Simulation summary

* bare W(110), ordered monolayer of the thiol C6H6S (R-SH → RS* + ½ H2, R = phenyl), 3.54 molecules per nm², 1 per cell: rev-vdW-DF2 (remark: not checked against measurements) reaction energy per molecule (from the uncoated surface and the gas, negative if favourable) -2.80 eV, reaction energy per area (from the uncoated surface and the gas, negative if favourable) -9.9 eV/nm², work function of the uncoated surface 5.07 eV
* bare TiN(100), ordered monolayer of the thiol C11H24OS (R-SH → RS* + ½ H2, R = 11-hydroxyundecyl), 4.48 molecules per nm², 2 per cell: rev-vdW-DF2 (remark: not checked against measurements) reaction energy per molecule (from the uncoated surface and the gas, negative if favourable) -2.15 eV, reaction energy per area (from the uncoated surface and the gas, negative if favourable) -9.7 eV/nm², work function of the uncoated surface 3.19 eV
* clean alpha-Al₂O₃ (0001), ordered monolayer of the thiol C6H5F9S (R-SH → RS* + H*, R = 1H,1H,2H,2H-perfluorohexyl, H* on a surface anion), grafting density 2.56 molecules/nm², 1 per simulation cell: optB88-vdW on rev-vdW-DF2 geometries (remark: not checked against measurements) reaction energy per molecule (from the uncoated surface and the gas, negative if favourable) -2.61 eV
* bare (111)-oriented Cu₂O surface, ordered monolayer of the thiol C6H5F9S (R-SH → RS* + H*, R = 1H,1H,2H,2H-perfluorohexyl, H* on a surface anion), grafting density 3.23 molecules/nm², 1 per simulation cell: r2SCAN+rVV10 on rev-vdW-DF2 geometries (remark: not checked against measurements; a non-stoichiometric surface may be more stable; includes a rearrangement of the surface) reaction energy per molecule (from the uncoated surface and the gas, negative if favourable) -2.46 eV
* clean Cu(111), ordered monolayer of the thiol C7H8S (R-SH → RS* + ½ H2, R = benzyl), grafting density 5.21 molecules/nm², 2 per simulation cell: rev-vdW-DF2 (remark: not checked against measurements; without the metal adatoms that real thiolates bind) reaction energy per molecule (from the uncoated surface and the gas, negative if favourable) -1.26 eV, reaction energy per area (from the uncoated surface and the gas, negative if favourable) -6.6 eV/nm²
* clean Ru(0001), ordered monolayer of the sulfonic acid C4H10O3S (R-SO3H → RSO3* + ½ H2, R = butyl), grafting density 3.97 molecules/nm², 1 per simulation cell: rev-vdW-DF2 (remark: not checked against measurements) reaction energy per molecule (from the uncoated surface and the gas, negative if favourable) -2.03 eV, reaction energy per area (from the uncoated surface and the gas, negative if favourable) -8.1 eV/nm², work function of the uncoated surface 5.35 eV
* clean Co(0001), ordered monolayer of the carboxylic acid C9H18O2 (R-COOH → RCOO* + ½ H2, R = octyl), grafting density 3.81 molecules/nm², 1 per simulation cell: BEEF-vdW on rev-vdW-DF2 geometries (remark: not checked against measurements) reaction energy per molecule (from the uncoated surface and the gas, negative if favourable) -1.29 eV, work function of the uncoated surface 5.14 eV
* hydroxylated (0001) surface of α-quartz SiO₂ (geminal silanols, 9.7 OH/nm²), ordered monolayer of the silanetriol C11H24O3Si (O-H* + R-Si(OH)3 → O-Si(OH)2R* + H2O, R = undec-10-enyl), grafting density 3.25 molecules/nm², 2 per simulation cell: rev-vdW-DF2 (remark: not checked against measurements; the silanes aren't cross-linked; includes a rearrangement of the surface) reaction energy per molecule (from the uncoated surface and the gas, negative if favourable) -1.11 eV, reaction energy per area (from the uncoated surface and the gas, negative if favourable) -3.6 eV/nm²
* bare monoclinic WO₃(001) substrate, ordered monolayer of the sulfonic acid C8H18O3S (R-SO3H → RSO3* + H*, R = octyl, H* on a surface anion), grafting density 3.69 molecules/nm², 2 per simulation cell: optB88-vdW on rev-vdW-DF2 geometries (remark: not checked against measurements) reaction energy per molecule (from the uncoated surface and the gas, negative if favourable) -2.26 eV
* clean Mo(110), ordered monolayer of the amine C10H6F17N (R-NH2 → RNH2*, R = 1H,1H,2H,2H-perfluorodecyl), grafting density 3.58 molecules/nm², 1 per simulation cell: rev-vdW-DF2 (remark: not checked against measurements) reaction energy per molecule (from the uncoated surface and the gas, negative if favourable) -1.74 eV, reaction energy per area (from the uncoated surface and the gas, negative if favourable) -6.2 eV/nm², work function of the uncoated surface 4.86 eV
* bare monoclinic HfO₂(-111) substrate, ordered monolayer of the alcohol C4H10O (R-OH → RO* + H*, R = butyl, H* on a surface anion), grafting density 4.58 molecules/nm², 2 per simulation cell: BEEF-vdW on rev-vdW-DF2 geometries (remark: not checked against measurements; protons moved, so the layer isn't quite the equation's product) reaction energy per molecule (from the uncoated surface and the gas, negative if favourable) -1.23 eV
* clean Pt(111), ordered monolayer of the thiol C8H18S (R-SH → RS* + ½ H2, R = octyl), grafting density 3.75 molecules/nm², 1 per simulation cell: rev-vdW-DF2 (remark: not checked against measurements) reaction energy per molecule (from the uncoated surface and the gas, negative if favourable) -2.22 eV, reaction energy per area (from the uncoated surface and the gas, negative if favourable) -8.3 eV/nm², work function of the uncoated surface 5.97 eV
* bare Au(111), ordered monolayer of the phosphonic acid C8H19O3P (R-PO(OH)2 → RPO3H* + ½ H2, R = octyl), 4.58 molecules per nm², 1 per cell: optB88-vdW on rev-vdW-DF2 geometries (remark: not checked against measurements; without the herringbone reconstruction) reaction energy per molecule (from the uncoated surface and the gas, negative if favourable) -1.43 eV
* TiO₂ (anatase, (101) surface, no adsorbates), ordered monolayer of the phosphonic acid C4H11O3P (R-PO(OH)2 → RPO3H* + H*, R = butyl, H* on a surface anion), grafting density 3.45 molecules/nm², 2 per simulation cell: optB88-vdW on rev-vdW-DF2 geometries (remark: not checked against measurements) reaction energy per molecule (from the uncoated surface and the gas, negative if favourable) -2.70 eV
* clean Rh(111), ordered monolayer of the thiol C4H10S (R-SH → RS* + ½ H2, R = butyl), grafting density 5.36 molecules/nm², 1 per simulation cell: rev-vdW-DF2 (remark: not checked against measurements) reaction energy per molecule (from the uncoated surface and the gas, negative if favourable) -2.10 eV, reaction energy per area (from the uncoated surface and the gas, negative if favourable) -11.2 eV/nm², work function of the uncoated surface 5.46 eV
* bare monoclinic ZrO2(-111), ordered monolayer of the phosphonic acid C18H39O3P (R-PO(OH)2 → RPO3H* + H*, R = octadecyl, H* on a surface anion), 4.51 molecules per nm², 2 per cell: BEEF-vdW on rev-vdW-DF2 geometries (remark: not checked against measurements; a proton has passed between the heads, so the equation gives their average form) reaction energy per molecule (from the uncoated surface and the gas, negative if favourable) -2.81 eV